Simulation summary

compound & space group & case & functional & result & measured \\
\hline
mercury beryllium sulfide (HgBe₂S₃) & No. 156 & - & DFT (PBEsol) & cell volume per atom 17.4 Å³/atom & - \\
tungsten & No. 229 & - & DFT (PBEsol) & lattice parameter a 3.154 Å; volumetric mass density 19.47 g/cm³; mean NN distance 2.731 Å; average nearest-neighbor distance around W (CN = 8) 2.731 Å & a = 3.16 Å (powder, Debye-Scherrer X-ray diffraction), density 19.35 g/cm³ (bcc, 298 K, uncertain) \\
intermetallic TiWRuAl & No. 216 & - & DFT (r2SCAN) & electronic density of states near the Fermi level (within about 0.2 eV) 1.207 states/eV per atom; average Fermi velocity 3.011 10⁵ m/s & - \\
lithium oxide & No. 225 & +2.25% shear strain between [001] and [110] & hybrid DFT (HSE06) & calculated minimum direct band gap 7.103 eV & - \\